Simulation summary

Task: estimate the DFT-r2SCAN result for monoclinic La2CuIrO6 (C2/m).
Answer: absolute local spin moment on Ir including SOC 0.37 μ_B

Task: estimate the r2SCAN+U result for monoclinic CuMnAu2O6 (C2/c).
Answer: zz component of the Au electric-field-gradient tensor in its principal axis system -4.68 ×10²¹ V/m², quadrupole asymmetry parameter for gold 0.86, Au NQCC (absolute value) 61.9 MHz and position of the highest-frequency peak in the gold NQR spectrum 34.5 MHz

Task: estimate the DFT-r2SCAN result for tetragonal Sr2Pd4AuSn3 (P-4m2).
Answer: zz component of the Au electric-field-gradient tensor in its principal axis system 8.12 ×10²¹ V/m² and quadrupole asymmetry parameter for gold 0.00

Q: What does r2SCAN+SOC give for monoclinic Cs2AgVCl6 (C2/m)?
A: The μ_orb of V (spins ∥ [1 0 −0.02]) is -0.040 μ_B.

Q: What does DFT-r2SCAN give for tetragonal Sc3MgPt2 (P4/mmm)?
A: The zz component of the Pt electric-field-gradient tensor in its principal axis system is -9.51 ×10²¹ V/m² and the quadrupole asymmetry parameter for platinum is 0.00.

Task: estimate the HSE06+SOC result for conduction electrons in sulvanite-type copper vanadium telluride.
Answer: thermopower at 600 K for a doping level of 1e+18 cm⁻³ -723 μV K⁻¹, thermopower at 600 K for a doping level of 1e+19 cm⁻³ -525 μV K⁻¹, thermopower at 600 K for a doping level of 1e+20 cm⁻³ -330 μV K⁻¹ and thermopower at 600 K for a doping level of 1e+21 cm⁻³ -157 μV K⁻¹

Q: What does DFT-r2SCAN give for hexagonal Ba3Rh2WO9 (P6_3/mmc)?
A: The m* (hole polaron) is 7.1 m0.

Q: What does DFT-r2SCAN give for tetragonal Li2AuSn2 (I4_1/amd)?
A: The zz component of the Au electric-field-gradient tensor in its principal axis system is 0.54 ×10²¹ V/m² and the quadrupole asymmetry parameter for gold is 0.00.

Task: estimate the r2SCAN with HSE06 band edges result for Al on Zr's site in Pb3ZrTi2O9 (Pmm2) (in the growth that favours it most) (remark: further charges may be stable).
Answer: ΔHf (EF = E_VBM + Eg/2) -0.07 eV

Task: estimate the r2SCAN+SOC result for cubic MgCoNiAl (F-43m).
Answer: μ_orb of Co (spins ∥ a) 0.049 μ_B

Task: estimate the DFT-r2SCAN result for the 197Au Mössbauer resonance in tetragonal LaAg3Au (I4mm).
Answer: quadrupolar splitting for Au -2.91 mm/s, zz component of the Au electric-field-gradient tensor in its principal axis system -27.4 ×10²¹ V/m² and quadrupole asymmetry parameter for gold 0.00

Q: What does DFT-r2SCAN give for tetragonal Ba3Sr4Ag (P4/mmm)?
A: The zz component of the Ag electric-field-gradient tensor in its principal axis system is 2.09 ×10²¹ V/m² and the quadrupole asymmetry parameter for silver is 0.05.

Q: What does DFT-r2SCAN give for Zr–Ni–Ir–W glass (65 at.% Zr, 19 at.% Ni, 9 at.% Ir and 7 at.% W) (remark: a learned potential made the glass)?
A: The Young's modulus E is 66.793 GPa.

Task: estimate the r2SCAN+rVV10 result for tetragonal CuInGeSe4 (I-4).
Answer: root-mean-square displacement of Cu along one axis at 0 K 0.054 angstrom, root-mean-square displacement of In along one axis at 0 K 0.042 angstrom, root-mean-square displacement of Ge along one axis at 0 K 0.043 angstrom and root-mean-square displacement of Se along one axis at 0 K 0.045 angstrom

Task: estimate the r2SCAN+SOC result for orthorhombic CaFeIr (Imma).
Answer: magnetic anisotropy constant K 1.22 MJ/m³ and E_MAE 0.40 meV per magnetic atom

Q: What does DFT-r2SCAN give for monoclinic AgZnAsS3 (Cc)?
A: The root-mean-square displacement of Ag along one axis at 298 K is 0.172 angstrom, the root-mean-square displacement of Zn along one axis at 298 K is 0.116 angstrom, the root-mean-square displacement of As along one axis at 298 K is 0.104 angstrom and the root-mean-square displacement of S along one axis at 298 K is 0.109 angstrom.

Task: estimate the HSE06+SOC result for hole-type charge carriers in orthorhombic CaPtP (Pmc2_1).
Answer: thermopower at 600 K for a doping level of 1e+19 cm⁻³ -2 μV K⁻¹

Q: What does r2SCAN+SOC give for CoPt5 (C2/m)?
A: The μ_orb of Co (spins ∥ b) is 0.035 μ_B and the μ_orb of Co (spins ∥ [0.03 0 1]) is 0.054 μ_B.

Q: What does GW (G0W0@r2SCAN) give for Sr3InRhO6 (R-3c)?
A: The theoretical direct band gap is 3.62 eV, the theoretical Eg (with SOC) is 3.48 eV and the theoretical lowest direct bandgap including spin-orbit interaction is 3.55 eV.

Q: What does DFT-r2SCAN give for monoclinic La6Ir3Au (P2_1/m)?
A: The zz component of the Au electric-field-gradient tensor in its principal axis system is -11.7 ×10²¹ V/m², the quadrupole asymmetry parameter for gold is 0.64, the Au NQCC (absolute value) is 154 MHz and the position of the highest-frequency peak in the gold NQR spectrum is 82.2 MHz.

Q: What does DFT-r2SCAN give for hexagonal PuPdPH (P-6m2)?
A: The zz component of the P electric-field-gradient tensor in its principal axis system is -4.49 ×10²¹ V/m², the quadrupole asymmetry parameter for phosphorus is 0.04, the zz component of the H electric-field-gradient tensor in its principal axis system is -0.08 ×10²¹ V/m², the quadrupole asymmetry parameter for hydrogen is 0.77, the H NQCC (absolute value) is 0.0056 MHz and the position of the highest-frequency peak in the hydrogen NQR spectrum is 0.0053 MHz.

Q: What does r2SCAN+U+rVV10 give for monoclinic MoS2Cl3 (P2_1/c)?
A: The zz component of the Mo electric-field-gradient tensor in its principal axis system is -7.18 ×10²¹ V/m², the quadrupole asymmetry parameter for molybdenum is 0.65, the Mo NQCC (absolute value) is 3.82 MHz and the position of the highest-frequency peak in the molybdenum NQR spectrum is 1.07 MHz.

Q: What does DFT-r2SCAN give for cubic KBaMnH6 (F-43m)?
A: The total magnetic moment per atom is 0.00 μB/atom.

Q: What does DFT-r2SCAN give for hexagonal Zr4AuC2Sb (P-6m2)?
A: The zz component of the Au electric-field-gradient tensor in its principal axis system is -30.8 ×10²¹ V/m², the quadrupole asymmetry parameter for gold is 0.00, the Au NQCC (absolute value) is 407 MHz, the position of the highest-frequency peak in the gold NQR spectrum is 203 MHz and the zz component of the C electric-field-gradient tensor in its principal axis system is 0.02 ×10²¹ V/m².

Task: estimate the r2SCAN with HSE06 band edges result for interstitial Ba in Ba2Bi2O7 (Imma) (in equilibrium with the phases into which the crystal would decompose) (remark: further charges may be stable).
Answer: charge-state +2 formation energy (EF at the VB maximum) 1.21 eV

Q: What does DFT-r2SCAN give for AgMnIn4S8 (R3m)?
A: The largest phonon band gap is 8 cm-1.

Task: estimate the r2SCAN+rVV10 shifted to the HSE06 gap result for triclinic C26H10F2N4S2 (P-1).
Answer: RI at 589 nm 1.41

Q: What does HSE06+SOC give for orthorhombic barium disilicide?
A: The intrinsic carrier concentration at 600 K is 4.9e+14 cm⁻³ and the intrinsic carrier concentration at 900 K is 7.7e+16 cm⁻³.

Task: estimate the r2SCAN+SOC result for tetragonal MnFeCo2 (P4/mmm).
Answer: magnetic anisotropy constant K -0.10 MJ/m³ and E_MAE -0.0074 meV per magnetic atom

Q: What does r2SCAN+rVV10 give for monoclinic AuAmBr6 (C2/m)?
A: The band center ε_4p − E_VBM of occupied Br states is -2.25 eV.

Q: What does DFT-r2SCAN give for the 197Au Mössbauer spectrum of BaAu2ZnGa (I-4m2)?
A: The quadrupolar splitting for Au is 1.11 mm/s, the zz component of the Au electric-field-gradient tensor in its principal axis system is 10.4 ×10²¹ V/m² and the quadrupole asymmetry parameter for gold is 0.17.

Task: estimate the GW (G0W0@r2SCAN) result for alpha-FeP4 (P21/c).
Answer: theoretical direct band gap 1.37 eV
Measurements on it find a band gap of 0.32 eV (monoclinic, 300 K, thermal gap, twice the resistivity activation energy, resistivity vs temperature).